WC predicts that potassium magnesium antimonide (KMg<sub>4</sub>Sb<sub>3</sub>) (R-3m, rhombohedral) has a volume of 30 Å³ per atom.
HSE06 gives Au<sub>2</sub>InAsS<sub>4</sub> (P1, triclinic) (at 4 GPa) a computed direct gap E<sub>g</sub>,dir of 1.420 eV.
PBEsol gives CdLiFrTeSe (C222<sub>1</sub>, orthorhombic) a bulk modulus B of 22 GPa.
rVV10 gives indium lead telluride (InPbTe) (R-3m, rhombohedral) a volume of 40 Å³ per atom.